Relaxed structures from a DFT study of an adatom of Mg on free-standing monolayer 2H-MoTe2

They can include metastable forms and reference structures, such as a clean host or a free molecule. Learned potentials proposed many of the starting structures, and made any amorphous part.

A slab (MgMo36Te72, charge -2, net moment 2 μB), relaxed in r2SCAN+rVV10:
109
Lattice="21.2375 0 0 -10.6187 18.3922 0 0 0 20" pbc="T T F"
Te 3.534 2.038 6.946
Te 7.072 2.037 6.933
Te 10.613 2.037 6.929
Te 14.153 2.037 6.934
Te 17.69 2.038 6.944
Te -1.776 5.093 6.946
Te 1.764 5.094 6.946
Te 5.303 5.102 6.933
Te 8.843 5.102 6.93
Te 12.382 5.102 6.929
Te 15.923 5.102 6.934
Te -3.545 8.167 6.931
Te -0.006 8.163 6.936
Te 3.533 8.167 6.932
Te 7.073 8.169 6.93
Te 10.613 8.168 6.926
Te 14.153 8.169 6.93
Te -5.315 11.234 6.932
Te -1.775 11.233 6.935
Te 1.765 11.233 6.933
Te 5.304 11.235 6.933
Te 8.844 11.235 6.935
Te 12.383 11.234 6.935
Te -7.093 14.303 6.944
Te -3.55 14.302 6.938
Te -0.006 14.299 6.931
Te 3.54 14.302 6.939
Te 7.08 14.303 6.942
Te 10.613 14.298 6.942
Te -5.323 17.368 6.946
Te -1.778 17.364 6.934
Te 1.765 17.364 6.934
Te 5.31 17.369 6.943
Te -0.007 2.023 6.97
Te -8.868 17.37 6.973
Te 8.855 17.37 6.978
Mo 3.54 0.009 8.741
Mo 17.68 0.011 8.741
Mo 1.777 3.055 8.741
Mo 5.31 3.062 8.727
Mo 8.844 3.057 8.719
Mo 12.381 3.059 8.719
Mo 15.916 3.061 8.727
Mo 19.446 3.055 8.741
Mo -0.007 6.123 8.73
Mo 3.538 6.128 8.725
Mo 7.074 6.126 8.719
Mo 10.613 6.127 8.717
Mo 14.15 6.126 8.719
Mo 17.689 6.129 8.725
Mo -1.777 9.186 8.722
Mo 1.765 9.189 8.722
Mo 5.303 9.188 8.72
Mo 8.845 9.187 8.719
Mo 12.381 9.186 8.719
Mo 15.924 9.189 8.72
Mo -3.547 12.255 8.722
Mo -0.004 12.258 8.721
Mo 3.533 12.255 8.722
Mo 7.072 12.254 8.725
Mo 10.614 12.251 8.727
Mo 14.155 12.253 8.725
Mo -5.32 15.32 8.731
Mo -1.774 15.319 8.723
Mo 1.762 15.319 8.722
Mo 5.309 15.323 8.731
Mo 8.851 15.301 8.74
Mo 12.373 15.305 8.741
Mo -3.542 18.39 8.725
Mo -0.006 18.388 8.72
Mo 3.532 18.388 8.725
Mo 10.615 18.39 8.783
Te 3.552 2.048 10.535
Te 7.08 2.04 10.515
Te 10.613 2.038 10.51
Te 14.145 2.04 10.513
Te 17.672 2.049 10.537
Te -0.007 2.065 10.546
Te -1.783 5.111 10.519
Te 1.77 5.112 10.519
Te 5.309 5.107 10.514
Te 8.845 5.104 10.506
Te 12.38 5.104 10.507
Te 15.916 5.108 10.513
Te -3.547 8.171 10.513
Te -0.006 8.17 10.514
Te 3.535 8.171 10.512
Te 7.075 8.168 10.508
Te 10.613 8.166 10.509
Te 14.152 8.168 10.508
Te -5.313 11.23 10.512
Te -1.774 11.233 10.509
Te 1.764 11.233 10.511
Te 5.302 11.23 10.511
Te 8.842 11.226 10.511
Te 12.384 11.225 10.512
Te -7.081 14.288 10.522
Te -3.543 14.298 10.513
Te -0.006 14.298 10.513
Te 3.533 14.298 10.512
Te 7.069 14.289 10.523
Te 10.613 14.277 10.537
Te -8.832 17.349 10.542
Te 8.819 17.349 10.536
Te -5.305 17.365 10.521
Te -1.772 17.364 10.511
Te 1.761 17.364 10.511
Te 5.292 17.365 10.523
Mg 10.614 18.38 13.074

A slab (MgMo36Te72, charge -2, net moment 4 μB), relaxed in r2SCAN+rVV10:
109
Lattice="21.2375 0 0 -10.6187 18.3922 0 0 0 20" pbc="T T F"
Te 7.081 14.234 7.223
Te 7.08 2.044 7.299
Te -0.001 2.091 7.285
Te 3.526 2.052 7.317
Te 10.634 2.053 7.317
Te 14.161 2.091 7.287
Te -1.77 5.104 7.331
Te 1.77 5.122 7.308
Te 5.309 5.111 7.295
Te 8.851 5.111 7.296
Te 12.39 5.122 7.308
Te 15.93 5.104 7.33
Te -3.538 8.17 7.298
Te -0.002 8.179 7.296
Te 3.537 8.18 7.296
Te 7.08 8.172 7.292
Te 10.623 8.18 7.295
Te 14.162 8.179 7.295
Te -5.306 11.235 7.297
Te -1.77 11.236 7.298
Te 1.766 11.243 7.3
Te 5.312 11.233 7.316
Te 8.848 11.232 7.316
Te 12.395 11.243 7.299
Te -7.062 14.294 7.282
Te -3.538 14.303 7.298
Te -0.015 14.295 7.282
Te -8.861 17.368 7.343
Te -5.314 17.368 7.305
Te -1.763 17.368 7.306
Te 1.783 17.369 7.344
Te 17.698 2.018 7.372
Te 3.538 14.307 7.354
Te 10.623 14.305 7.351
Te 5.282 17.325 7.436
Te 8.878 17.325 7.436
Mo 3.554 0.009 9.102
Mo 7.08 0.001 9.09
Mo 10.606 0.01 9.103
Mo 0.069 0.155 9.135
Mo 14.091 0.154 9.137
Mo -1.733 3.072 9.135
Mo 1.75 3.092 9.112
Mo 5.313 3.074 9.091
Mo 8.847 3.074 9.091
Mo 12.409 3.092 9.112
Mo 15.893 3.073 9.136
Mo -3.539 6.147 9.108
Mo 3.545 6.143 9.091
Mo 7.08 6.132 9.086
Mo 10.615 6.143 9.09
Mo 0.007 6.153 9.101
Mo 14.153 6.153 9.101
Mo -5.304 9.193 9.09
Mo -1.773 9.193 9.09
Mo 1.763 9.197 9.09
Mo 5.312 9.178 9.092
Mo 8.849 9.177 9.091
Mo 12.397 9.197 9.089
Mo 3.528 12.228 9.104
Mo 10.633 12.228 9.103
Mo -7.065 12.267 9.091
Mo -3.539 12.257 9.087
Mo -0.012 12.268 9.092
Mo 7.08 12.269 9.115
Mo 5.435 15.143 9.138
Mo 8.729 15.141 9.137
Mo -8.775 15.29 9.111
Mo -5.311 15.308 9.091
Mo -1.767 15.308 9.092
Mo 1.696 15.292 9.113
Mo 17.698 0.013 9.173
Te 5.218 17.289 10.845
Te 8.943 17.289 10.842
Te 7.08 2.044 10.88
Te 3.546 2.055 10.884
Te 10.614 2.056 10.886
Te 17.698 2.094 10.92
Te -1.759 5.143 10.898
Te 1.782 5.139 10.892
Te 5.313 5.114 10.88
Te 8.847 5.114 10.88
Te 12.378 5.14 10.892
Te 15.919 5.143 10.899
Te -3.539 8.189 10.892
Te 0 8.191 10.889
Te 3.537 8.18 10.883
Te 7.08 8.166 10.885
Te 10.624 8.18 10.883
Te 14.161 8.191 10.889
Te -5.302 11.236 10.88
Te -1.775 11.236 10.88
Te 1.755 11.233 10.889
Te 5.303 11.212 10.89
Te 8.857 11.212 10.889
Te 12.406 11.233 10.888
Te -7.043 14.283 10.914
Te -3.539 14.298 10.881
Te -0.034 14.284 10.915
Te 3.511 14.275 10.883
Te 10.65 14.273 10.884
Te -8.82 17.362 10.888
Te -5.301 17.364 10.882
Te -1.777 17.364 10.882
Te 1.742 17.363 10.89
Te 0.027 2.111 10.976
Te 14.132 2.112 10.976
Te 7.081 14.201 11.047
Mg 7.081 18.238 12.777

A slab (MgMo36Te72, charge -2), relaxed in HSE06:
109
Lattice="21.0747 0 0 -10.5374 18.2512 0 0 0 20" pbc="T T F"
Te -0.003 2.153 6.801
Te 3.463 2.027 6.936
Te 6.996 2.017 6.934
Te 10.538 2.021 6.919
Te 14.078 2.016 6.945
Te -1.756 5.102 6.937
Te 1.752 5.105 6.934
Te 5.253 5.067 6.91
Te 8.774 5.057 6.923
Te 12.3 5.056 6.929
Te 15.819 5.06 6.921
Te -3.505 8.123 6.922
Te -0.001 8.142 6.907
Te 3.503 8.128 6.917
Te 7.013 8.101 6.924
Te 10.536 8.101 6.915
Te 14.059 8.1 6.924
Te -5.254 11.146 6.911
Te 5.251 11.147 6.914
Te 8.759 11.139 6.939
Te 12.309 11.139 6.938
Te -1.751 11.168 6.919
Te 1.751 11.169 6.92
Te 10.533 14.137 6.906
Te -7.009 14.166 6.886
Te -3.523 14.204 6.939
Te 0.004 14.208 6.918
Te 3.528 14.208 6.949
Te 7.001 14.165 6.893
Te -5.306 17.235 6.91
Te -1.763 17.239 6.923
Te 1.772 17.243 6.935
Te 5.316 17.242 6.941
Te 17.608 2.014 6.967
Te -8.878 17.203 7.035
Te 8.866 17.203 7.058
Mo 10.535 0.004 8.71
Mo 0.006 0.349 8.726
Mo 8.778 3.028 8.705
Mo 12.292 3.027 8.711
Mo -1.676 3.081 8.721
Mo 1.685 3.078 8.712
Mo 5.236 3.057 8.705
Mo 15.826 3.056 8.721
Mo -3.525 6.106 8.712
Mo -0.002 6.145 8.709
Mo 3.525 6.111 8.705
Mo 7.008 6.068 8.703
Mo 10.535 6.078 8.704
Mo 14.064 6.071 8.708
Mo -5.259 9.131 8.706
Mo -1.745 9.144 8.707
Mo 1.744 9.143 8.706
Mo 5.254 9.13 8.705
Mo 8.777 9.096 8.705
Mo 12.296 9.096 8.705
Mo 10.534 12.136 8.71
Mo -6.977 12.167 8.707
Mo -3.51 12.157 8.706
Mo -0.001 12.185 8.708
Mo 3.508 12.156 8.711
Mo 6.972 12.164 8.713
Mo 8.752 15.013 8.722
Mo 12.311 15.027 8.715
Mo -5.303 15.212 8.708
Mo -1.747 15.216 8.708
Mo 1.749 15.216 8.716
Mo 5.307 15.207 8.725
Mo -7.02 18.244 8.71
Mo -3.534 18.227 8.706
Mo 3.534 18.237 8.724
Mo 7.022 18.241 8.757
Te -8.861 17.199 10.4
Te 8.891 17.189 10.408
Te 3.47 2.029 10.483
Te 6.996 2.019 10.477
Te 10.531 2.024 10.498
Te 14.063 2.027 10.498
Te 17.608 2.047 10.508
Te -1.752 5.115 10.492
Te 1.757 5.111 10.484
Te 5.255 5.068 10.498
Te 8.773 5.059 10.484
Te 12.295 5.062 10.487
Te 15.814 5.074 10.508
Te -3.506 8.129 10.494
Te 0 8.145 10.507
Te 3.503 8.127 10.494
Te 7.014 8.099 10.485
Te 10.536 8.1 10.495
Te 14.057 8.103 10.488
Te -5.254 11.145 10.502
Te 5.25 11.14 10.506
Te 8.761 11.131 10.479
Te 12.312 11.135 10.476
Te -1.752 11.167 10.495
Te 1.749 11.165 10.496
Te 10.54 14.124 10.527
Te -7.002 14.162 10.534
Te -3.523 14.202 10.476
Te -0.002 14.204 10.503
Te 3.519 14.197 10.486
Te -5.302 17.235 10.506
Te -1.767 17.239 10.493
Te 1.757 17.241 10.5
Te 5.288 17.226 10.54
Te 0.008 2.164 10.645
Te 7.001 14.148 10.553
Mg 7.348 18.199 13.199

A slab (MgMo36Te72, charge +2), relaxed in HSE06:
109
Lattice="21.0747 0 0 -10.5374 18.2512 0 0 0 20" pbc="T T F"
Te 10.538 2.033 7.347
Te 8.784 5.072 7.345
Te 12.292 5.072 7.345
Te -3.516 8.111 7.349
Te 3.517 8.111 7.349
Te 7.029 8.11 7.347
Te 10.538 8.109 7.345
Te 14.047 8.11 7.347
Te -5.271 11.151 7.349
Te -1.758 11.153 7.349
Te 1.759 11.153 7.349
Te 5.272 11.151 7.349
Te 0 14.199 7.349
Te -1.755 17.242 7.349
Te 1.756 17.242 7.349
Te 0 2.036 7.434
Te 3.524 2.035 7.381
Te 7.028 2.034 7.363
Te 14.048 2.034 7.362
Te 17.552 2.035 7.381
Te -1.766 5.063 7.376
Te 1.767 5.063 7.376
Te 5.275 5.07 7.362
Te 15.801 5.07 7.362
Te 0 8.098 7.362
Te 8.785 11.15 7.362
Te 12.291 11.15 7.362
Te -7.036 14.191 7.376
Te -3.524 14.203 7.362
Te 3.525 14.203 7.362
Te 7.037 14.191 7.376
Te 10.538 14.183 7.381
Te -8.774 17.234 7.435
Te 8.775 17.234 7.434
Te -5.269 17.251 7.376
Te 5.27 17.251 7.376
Mo 10.538 0.005 9.139
Mo 8.788 3.049 9.141
Mo 12.288 3.049 9.141
Mo 7.034 6.086 9.141
Mo 10.538 6.084 9.137
Mo 14.042 6.086 9.141
Mo -1.761 9.123 9.14
Mo 1.762 9.123 9.14
Mo 5.273 9.124 9.139
Mo 8.784 9.118 9.141
Mo 12.292 9.118 9.141
Mo 15.803 9.124 9.139
Mo -3.517 12.165 9.14
Mo 0 12.168 9.136
Mo 3.518 12.165 9.14
Mo -1.755 15.216 9.14
Mo 1.756 15.216 9.14
Mo 0 0.001 9.211
Mo 3.548 0.031 9.195
Mo 7.038 0.004 9.153
Mo 14.037 0.004 9.153
Mo 17.528 0.031 9.195
Mo 5.278 3.048 9.166
Mo 15.798 3.048 9.166
Mo 1.8 3.057 9.195
Mo 19.275 3.057 9.195
Mo 0 6.068 9.162
Mo 3.522 6.094 9.153
Mo 17.553 6.094 9.153
Mo 7.022 12.155 9.153
Mo 10.538 12.158 9.166
Mo 14.054 12.155 9.153
Mo -5.283 15.219 9.162
Mo 5.284 15.218 9.162
Mo 8.791 15.165 9.195
Mo 12.285 15.165 9.195
Te 7.053 2.035 10.941
Te 10.538 2.032 10.931
Te 14.023 2.035 10.942
Te 0.001 2.105 10.932
Te 5.289 5.091 10.942
Te 8.789 5.075 10.931
Te 12.287 5.075 10.931
Te 15.787 5.091 10.942
Te -3.519 8.127 10.936
Te 0 8.121 10.931
Te 3.52 8.127 10.936
Te 7.028 8.111 10.931
Te 10.538 8.104 10.931
Te 14.048 8.111 10.931
Te -5.259 11.141 10.936
Te 5.26 11.141 10.936
Te 8.774 11.127 10.942
Te 12.302 11.127 10.941
Te -1.754 11.155 10.927
Te 1.755 11.155 10.926
Te -3.505 14.192 10.931
Te 0.001 14.194 10.927
Te 3.506 14.192 10.931
Te -8.714 17.2 10.931
Te -1.74 17.237 10.936
Te 1.741 17.237 10.936
Te 8.715 17.199 10.931
Te 3.56 2.056 10.982
Te 17.516 2.056 10.982
Te -1.779 5.115 10.959
Te 1.781 5.115 10.959
Te 10.538 14.142 10.982
Te -6.998 14.153 10.959
Te 6.999 14.153 10.959
Te -5.218 17.236 10.959
Te 5.219 17.236 10.959
Mg 0 0 12.655

A slab (MgMo36Te72, charge +2), relaxed in HSE06:
109
Lattice="21.0747 0 0 -10.5374 18.2512 0 0 0 20" pbc="T T F"
Te 10.537 2.032 7.342
Te 8.784 5.071 7.341
Te 12.292 5.071 7.34
Te -3.516 8.11 7.345
Te 3.517 8.109 7.345
Te 7.029 8.109 7.342
Te 10.538 8.109 7.34
Te 14.046 8.11 7.343
Te -5.272 11.151 7.345
Te -1.759 11.152 7.344
Te 1.759 11.152 7.343
Te 5.273 11.151 7.345
Te 0 14.199 7.344
Te -1.756 17.242 7.345
Te 1.756 17.242 7.345
Te 0 2.036 7.437
Te 3.523 2.034 7.382
Te 7.026 2.033 7.359
Te 14.049 2.033 7.36
Te 17.553 2.034 7.382
Te -1.766 5.061 7.376
Te 1.766 5.061 7.376
Te 5.274 5.068 7.36
Te 15.801 5.068 7.36
Te 0 8.096 7.359
Te 8.786 11.15 7.36
Te 12.29 11.15 7.359
Te -7.037 14.191 7.376
Te -3.526 14.203 7.358
Te 3.526 14.203 7.359
Te 7.037 14.191 7.375
Te 10.538 14.184 7.382
Te -8.774 17.233 7.437
Te 8.774 17.233 7.437
Te -5.271 17.25 7.376
Te 5.271 17.25 7.376
Mo 10.538 0.004 9.134
Mo 8.787 3.048 9.137
Mo 12.288 3.049 9.137
Mo 7.034 6.086 9.137
Mo 10.538 6.084 9.132
Mo 14.041 6.085 9.137
Mo -1.762 9.123 9.136
Mo 1.762 9.124 9.136
Mo 5.273 9.123 9.134
Mo 8.784 9.117 9.137
Mo 12.291 9.118 9.137
Mo 15.803 9.123 9.135
Mo -3.518 12.165 9.136
Mo 0.001 12.167 9.13
Mo 3.517 12.163 9.136
Mo -1.756 15.215 9.136
Mo 1.755 15.216 9.136
Mo 0 0 9.213
Mo 3.548 0.031 9.197
Mo 7.039 0.004 9.151
Mo 14.036 0.003 9.151
Mo 17.526 0.031 9.197
Mo 5.278 3.047 9.165
Mo 15.798 3.047 9.165
Mo 1.802 3.058 9.197
Mo 19.273 3.058 9.197
Mo 0.001 6.068 9.161
Mo 3.522 6.094 9.151
Mo 17.553 6.095 9.151
Mo 7.021 12.154 9.15
Mo 10.538 12.157 9.165
Mo 14.054 12.154 9.151
Mo -5.282 15.217 9.161
Mo 5.283 15.217 9.16
Mo 8.79 15.162 9.196
Mo 12.285 15.163 9.197
Te 7.054 2.035 10.939
Te 10.537 2.031 10.926
Te 14.021 2.035 10.939
Te 0.001 2.104 10.933
Te 5.289 5.092 10.939
Te 8.789 5.075 10.927
Te 12.286 5.074 10.927
Te 15.786 5.091 10.939
Te -3.519 8.128 10.933
Te 0 8.123 10.928
Te 3.52 8.128 10.932
Te 7.028 8.11 10.927
Te 10.538 8.102 10.927
Te 14.047 8.11 10.926
Te -5.258 11.14 10.932
Te 5.258 11.139 10.932
Te 8.773 11.125 10.938
Te 12.302 11.125 10.939
Te -1.754 11.155 10.922
Te 1.754 11.155 10.923
Te -3.503 14.19 10.928
Te 0 14.193 10.922
Te 3.503 14.19 10.927
Te -8.715 17.199 10.933
Te -1.739 17.235 10.932
Te 1.739 17.235 10.933
Te 8.715 17.199 10.934
Te 3.561 2.056 10.983
Te 17.514 2.056 10.984
Te -1.781 5.118 10.959
Te 1.782 5.118 10.959
Te -6.996 14.15 10.958
Te 6.996 14.149 10.959
Te 10.537 14.139 10.983
Te -5.214 17.235 10.958
Te 5.214 17.235 10.958
Mg 0.001 0 12.66

A slab (MgMo36Te72, charge +1, net moment 1 μB), relaxed in HSE06:
109
Lattice="21.0747 0 0 -10.5374 18.2512 0 0 0 20" pbc="T T F"
Te 10.538 2.031 7.15
Te 8.783 5.071 7.15
Te 12.291 5.071 7.15
Te -3.515 8.111 7.149
Te 3.515 8.111 7.149
Te 10.537 8.11 7.15
Te -5.271 11.151 7.149
Te -1.758 11.152 7.148
Te 1.758 11.152 7.148
Te 5.271 11.152 7.149
Te 0 14.197 7.148
Te -1.755 17.24 7.148
Te 1.756 17.24 7.149
Te 0 2.027 7.195
Te 3.52 2.032 7.163
Te 7.027 2.032 7.156
Te 14.048 2.032 7.157
Te 17.555 2.032 7.164
Te -1.762 5.064 7.163
Te 1.762 5.064 7.163
Te 5.273 5.07 7.156
Te 15.802 5.07 7.157
Te 0 8.103 7.155
Te 7.027 8.111 7.15
Te 14.047 8.11 7.15
Te 8.783 11.151 7.157
Te 12.291 11.15 7.157
Te -7.032 14.193 7.163
Te -3.519 14.199 7.154
Te 3.52 14.2 7.155
Te 7.033 14.193 7.163
Te 10.537 14.188 7.164
Te -8.782 17.238 7.194
Te -5.27 17.245 7.162
Te 5.271 17.245 7.163
Te 8.782 17.238 7.195
Mo 7.032 0.002 8.944
Mo 10.538 0.002 8.938
Mo 14.043 0.002 8.944
Mo 8.784 3.046 8.941
Mo 12.29 3.046 8.941
Mo 0 6.074 8.948
Mo 3.518 6.089 8.944
Mo 7.029 6.085 8.941
Mo 10.537 6.084 8.94
Mo 14.045 6.085 8.941
Mo 17.557 6.089 8.945
Mo -1.759 9.123 8.937
Mo 1.759 9.124 8.937
Mo 5.27 9.125 8.939
Mo 8.783 9.122 8.941
Mo 12.292 9.122 8.941
Mo 15.804 9.125 8.938
Mo -3.516 12.166 8.937
Mo 0 12.168 8.934
Mo 3.516 12.166 8.938
Mo 7.023 12.161 8.945
Mo 14.052 12.161 8.944
Mo -5.277 15.215 8.948
Mo -1.756 15.213 8.937
Mo 1.756 15.213 8.937
Mo 5.278 15.215 8.949
Mo 0 0 8.983
Mo 3.53 0.021 8.963
Mo 17.545 0.021 8.964
Mo 1.783 3.046 8.963
Mo 5.274 3.045 8.951
Mo 15.801 3.045 8.951
Mo 19.292 3.046 8.964
Mo 10.537 12.162 8.952
Mo 8.791 15.185 8.964
Mo 12.285 15.185 8.964
Te 7.039 2.031 10.733
Te 10.537 2.029 10.728
Te 14.036 2.031 10.733
Te 0 2.065 10.731
Te -1.769 5.09 10.739
Te 1.769 5.09 10.739
Te 5.278 5.08 10.733
Te 8.784 5.072 10.73
Te 12.29 5.072 10.73
Te 15.796 5.08 10.733
Te -3.515 8.119 10.73
Te 0 8.115 10.726
Te 3.515 8.119 10.73
Te 7.026 8.111 10.729
Te 10.537 8.108 10.731
Te 14.049 8.111 10.729
Te -5.264 11.148 10.73
Te 5.264 11.148 10.73
Te 8.777 11.141 10.734
Te 12.298 11.141 10.733
Te -1.755 11.154 10.723
Te 1.755 11.154 10.724
Te -7.013 14.175 10.739
Te -3.509 14.194 10.725
Te 0 14.194 10.723
Te 3.509 14.194 10.726
Te 7.014 14.175 10.74
Te -8.748 17.219 10.731
Te -5.244 17.238 10.739
Te -1.748 17.236 10.729
Te 1.749 17.236 10.729
Te 5.245 17.238 10.74
Te 8.749 17.219 10.731
Te 3.54 2.044 10.755
Te 17.535 2.044 10.756
Te 10.538 14.165 10.756
Mg 0.002 0 12.852

A slab (MgMo36Te72, charge +1, net moment 1 μB), relaxed in HSE06:
109
Lattice="21.0747 0 0 -10.5374 18.2512 0 0 0 20" pbc="T T F"
Te 10.539 2.029 7.146
Te 8.783 5.07 7.145
Te 12.294 5.07 7.145
Te -3.513 8.11 7.148
Te 3.515 8.11 7.148
Te 7.028 8.11 7.146
Te 10.539 8.11 7.144
Te 14.049 8.11 7.146
Te -5.269 11.152 7.148
Te -1.757 11.152 7.148
Te 1.759 11.152 7.148
Te 5.272 11.152 7.148
Te 0.001 14.197 7.148
Te -1.755 17.239 7.148
Te 1.758 17.239 7.148
Te 0.001 2.025 7.203
Te 3.519 2.031 7.167
Te 7.027 2.03 7.156
Te 14.051 2.03 7.155
Te 17.558 2.031 7.167
Te -1.76 5.062 7.166
Te 1.762 5.062 7.166
Te 5.272 5.069 7.155
Te 15.805 5.069 7.155
Te 0.001 8.102 7.156
Te 8.784 11.152 7.155
Te 12.293 11.152 7.156
Te -7.032 14.194 7.166
Te -3.52 14.2 7.156
Te 3.522 14.2 7.156
Te 7.035 14.194 7.166
Te 10.539 14.189 7.167
Te -8.782 17.238 7.203
Te -5.271 17.245 7.166
Te 5.274 17.245 7.166
Te 8.784 17.238 7.202
Mo 7.033 0.001 8.945
Mo 10.539 0.002 8.936
Mo 14.044 0.001 8.945
Mo 8.786 3.045 8.937
Mo 12.292 3.045 8.937
Mo -3.516 6.088 8.945
Mo 3.519 6.088 8.945
Mo 7.031 6.084 8.937
Mo 10.539 6.083 8.934
Mo 14.046 6.084 8.937
Mo -5.269 9.124 8.936
Mo -1.758 9.123 8.938
Mo 1.76 9.123 8.938
Mo 5.272 9.124 8.936
Mo 8.784 9.121 8.937
Mo 12.293 9.121 8.937
Mo -7.021 12.16 8.945
Mo -3.514 12.165 8.938
Mo 0.001 12.167 8.935
Mo 3.517 12.165 8.937
Mo 7.024 12.16 8.945
Mo -1.755 15.213 8.937
Mo 1.757 15.212 8.937
Mo 0.001 -0.001 8.992
Mo 3.531 0.021 8.969
Mo 17.546 0.02 8.969
Mo 1.784 3.046 8.969
Mo 5.275 3.044 8.952
Mo 15.802 3.044 8.952
Mo 19.293 3.046 8.969
Mo 0.001 6.073 8.951
Mo 10.538 12.162 8.952
Mo -5.277 15.214 8.951
Mo 5.279 15.214 8.951
Mo 8.792 15.184 8.969
Mo 12.286 15.183 8.969
Te 7.042 2.032 10.732
Te 10.539 2.029 10.725
Te 14.036 2.032 10.732
Te 0.001 2.068 10.739
Te -1.768 5.091 10.743
Te 1.771 5.091 10.743
Te 5.281 5.081 10.732
Te 8.787 5.072 10.725
Te 12.29 5.072 10.725
Te 15.796 5.081 10.732
Te -3.515 8.119 10.729
Te 0.001 8.115 10.727
Te 3.517 8.119 10.729
Te 7.028 8.11 10.725
Te 10.539 8.106 10.725
Te 14.049 8.11 10.725
Te -5.263 11.146 10.729
Te 5.265 11.146 10.729
Te 8.778 11.138 10.732
Te 12.299 11.138 10.732
Te -1.754 11.154 10.724
Te 1.757 11.154 10.724
Te -7.011 14.172 10.743
Te -3.508 14.193 10.726
Te 0.001 14.194 10.724
Te 3.51 14.193 10.727
Te 7.014 14.172 10.742
Te -8.745 17.217 10.738
Te -5.242 17.237 10.743
Te -1.746 17.236 10.729
Te 1.749 17.236 10.729
Te 5.244 17.237 10.743
Te 8.747 17.217 10.739
Te 3.543 2.045 10.76
Te 17.534 2.045 10.76
Te 10.539 14.161 10.76
Mg 0.003 0 12.856

A slab (MgMo36Te72), relaxed in HSE06:
109
Lattice="21.0747 0 0 -10.5374 18.2512 0 0 0 20" pbc="T T F"
Te 0.001 2.027 6.799
Te 3.513 2.027 6.792
Te 7.026 2.027 6.789
Te 10.54 2.027 6.792
Te 14.052 2.027 6.8
Te 17.564 2.013 6.822
Te -1.755 5.063 6.799
Te 1.757 5.069 6.792
Te 5.27 5.069 6.788
Te 8.783 5.069 6.788
Te 12.296 5.069 6.792
Te 15.808 5.062 6.799
Te -3.511 8.107 6.794
Te 0.001 8.11 6.791
Te 3.513 8.111 6.789
Te 7.026 8.111 6.788
Te 10.539 8.111 6.789
Te 14.052 8.11 6.791
Te -5.267 11.153 6.792
Te -1.754 11.153 6.792
Te 1.758 11.154 6.791
Te 5.27 11.154 6.792
Te 8.782 11.154 6.792
Te 12.295 11.154 6.791
Te -7.027 14.197 6.794
Te -3.511 14.195 6.792
Te 0.005 14.197 6.795
Te 3.519 14.198 6.799
Te 7.026 14.195 6.799
Te 10.533 14.198 6.798
Te -8.785 17.24 6.798
Te -5.268 17.236 6.791
Te -1.754 17.237 6.792
Te 1.764 17.24 6.799
Te 5.282 17.243 6.822
Te 8.771 17.244 6.822
Mo 0.006 0.008 8.591
Mo 3.516 -0.001 8.58
Mo 7.026 -0.001 8.577
Mo 10.537 0 8.581
Mo 14.047 0.008 8.591
Mo 17.564 -0.001 8.63
Mo -1.745 3.04 8.591
Mo 1.761 3.043 8.581
Mo 5.271 3.042 8.576
Mo 8.782 3.041 8.576
Mo 12.291 3.043 8.582
Mo 15.798 3.041 8.591
Mo -3.511 6.08 8.585
Mo 0.003 6.085 8.58
Mo 3.515 6.083 8.576
Mo 7.026 6.083 8.575
Mo 10.538 6.084 8.576
Mo 14.05 6.084 8.581
Mo -5.267 9.125 8.579
Mo -1.754 9.124 8.579
Mo 1.757 9.125 8.577
Mo 5.271 9.124 8.576
Mo 8.783 9.123 8.576
Mo 12.295 9.125 8.577
Mo -7.024 12.166 8.579
Mo -3.511 12.167 8.579
Mo 0.002 12.167 8.579
Mo 3.513 12.165 8.58
Mo 7.026 12.163 8.581
Mo 10.54 12.165 8.58
Mo -8.783 15.21 8.584
Mo -5.267 15.21 8.579
Mo -1.755 15.209 8.579
Mo 1.76 15.21 8.585
Mo 5.276 15.201 8.591
Mo 8.777 15.2 8.591
Te 0.015 2.035 10.382
Te 3.519 2.029 10.366
Te 7.026 2.028 10.364
Te 10.534 2.029 10.367
Te 14.038 2.035 10.382
Te 17.564 2.047 10.393
Te -1.751 5.075 10.372
Te 1.762 5.072 10.366
Te 5.271 5.07 10.363
Te 8.781 5.07 10.362
Te 12.291 5.072 10.367
Te 15.803 5.074 10.373
Te -3.511 8.112 10.367
Te 0.003 8.113 10.367
Te 3.515 8.111 10.363
Te 7.026 8.11 10.363
Te 10.538 8.111 10.364
Te 14.05 8.113 10.366
Te 5.269 11.148 10.366
Te 8.783 11.148 10.366
Te -5.267 11.153 10.366
Te -1.755 11.153 10.365
Te 1.757 11.151 10.367
Te 12.296 11.151 10.366
Te -7.023 14.194 10.367
Te -3.511 14.195 10.366
Te 0 14.194 10.368
Te 3.511 14.188 10.372
Te 7.026 14.179 10.382
Te 10.541 14.189 10.372
Te -8.773 17.237 10.372
Te -5.265 17.237 10.366
Te -1.757 17.237 10.366
Te 1.751 17.238 10.373
Te 5.253 17.227 10.393
Te 8.8 17.227 10.393
Mg 17.566 -0.001 13.212
